Within ωB97X-D3(BJ), gaseous Si2Br6 (name: hexabromodisilane) is found to have a Si–Br bond length of 2.188 Å and a r(Si-Si) of 2.303 Å.